DFT results

r²SCAN gives an O atom (bonded to 1 In, 1 Ga and 1 Zn; to 2 In and 1 Ga without the defect; 1.79 Å from the defect) at an O vacancy (charge +2; the missing O was bonded to 2 Ga and 1 Zn; nearest metals Zn at 1.9 Å, Ga at 2.1 Å, Ga at 2.7 Å, In at 3.6 Å and Ga at 3.8 Å) in InGaZnO<sub>4</sub> in the amorphous phase (remark: not checked against measurements; a learned potential made the glass; includes a lasting rearrangement of the glass; without the cell's charged background, about 0.2 eV higher per unit of positive charge; with the core hole its sign may differ) a ΔE<sub>B</sub>(O 1s, initial state) with respect to the pristine-film O average of 0.27 eV and an initial-state O 1s core-level binding energy shift relative to the same atom in the defect-free structure of 0.39 eV.